Computed values

## c-ZrO2 (111) slab in vacuum (Fm-3m, 5 cation layers), at +1.5% biaxial strain, bare, held to its symmetry
one-shot HSE06 on r2SCAN+rVV10 orbitals and geometries results
remark: not checked against measurements; keeps its phase only while its symmetry is held; the k-mesh can miss a band edge
mean IE of the two faces: 7.75 eV
mean of the top- and bottom-surface EAs: 2.55 eV
theoretical band gap (counting any surface states): 5.2 eV

## substrate-free Hf0.5Zr0.5O2 film with a thickness of 5 cation layers, cut parallel to the (111) plane of the polar Pca21 crystal, spontaneous polarization along c, Hf/Zr/Hf/Zr plane sequence, 3 H2O/45 Å² adsorbed on each face, 1 H⁺/45 Å² shifted from the + face to the − face
r2SCAN+rVV10 results
remark: the same calculation in HSE06 missed its lab check; sensitive to the arrangement of H; the k-mesh can miss a band edge
bulk-based ionization potential (IP) of the positive polar face: 7.08 eV
bulk-based ionization potential (IP) of the negative polar face: 6.08 eV

## a free-standing (-101) film of 8 cation layers cut from monoclinic (P21/c) HfO2, 1×2 cell, bare
r2SCAN+rVV10 results
remark: the same calculation in HSE06 missed its lab check; the k-mesh can miss a band edge
IP (bulk VBM, average of both sides): 7.04 eV